Compound & Symmetry & System & Method & Work function φ [eV] \\
\hline
orthorhombic Cs$_{2}$Pt$_{2}$In & No. 71 & (001)-oriented surface & r2SCAN+rVV10 & 1.60 \\
Y4BiS2 & Cmcm & (130) surface & r2SCAN+rVV10 & 3.13 \\
Nb7PdSe & P4/nmm & (001) surface & rev-vdW-DF2 & 4.21 \\
Heusler Co$_{2}$MnSi & - & (331)-oriented surface & r2SCAN & 4.34 \\
trigonal HfW$_{7}$N$_{12}$ & No. 162 & (2$\bar{1}$$\bar{1}$4)-oriented surface & r2SCAN & 5.09 \\
monoclinic RuSi$_{2}$ & No. 12 & (110)-oriented surface & r2SCAN & 4.93 \\
triclinic Cu$_{11}$O$_{12}$ & No. 2 & (001)-oriented surface & r2SCAN+U+rVV10 & 6.57 \\
rhombohedral V$_{4}$Mo$_{3}$Tc & No. 166 & (01$\bar{1}$8)-oriented surface & r2SCAN & 4.63 \\
Ti2MnAl & Pmma & (001) surface, no spin & r2SCAN & 4.62 \\
TbYSb2 & P-3m1 & (10-11) surface & r2SCAN+rVV10 & 3.08 \\
Mg2CoNi3 & P63/mmc & (11-20) surface & r2SCAN & 3.99 \\
orthorhombic ordered Ta$_{1.5}$Nb$_{0.5}$Si & No. 42 & (100)-oriented surface & r2SCAN & 4.49 \\
orthorhombic MgRhIn$_{2}$ & No. 63 & (130)-oriented surface & r2SCAN & 3.94 \\
monoclinic Ti$_{2}$Mo$_{2}$N$_{5}$ & No. 12 & (103)-oriented surface & r2SCAN & 3.87 \\
tetragonal Mo$_{2}$RuB$_{2}$ & No. 127 & (201)-oriented surface & r2SCAN & 4.73 \\
trigonal IrPd$_{8}$Au$_{3}$Sb$_{12}$ & No. 162 & (11$\bar{2}$0)-oriented surface & r2SCAN & 4.63 \\
MoGeSi & P4/nmm & (001) surface & r2SCAN & 4.51 \\
cubic Laves phase YCo$_{2}$ & - & (311)-oriented surface & r2SCAN & 3.32 \\
tetragonal TaNi$_{5}$Be$_{2}$ & No. 123 & (113)-oriented surface, non-spin-polarized & r2SCAN & 4.79 \\
ThCo & Cmcm & (010) surface, no spin & r2SCAN & 2.70 \\
tetragonal Fe$_{6}$CoPd & No. 123 & (102)-oriented surface & r2SCAN & 4.20 \\
tetragonal ZrTl$_{2}$ & No. 123 & (111)-oriented surface & r2SCAN & 3.75 \\
orthorhombic RhAl & No. 62 & (102)-oriented surface & r2SCAN & 4.42 \\
Tb15P14 & I4/m & (130) surface & r2SCAN & 3.61 \\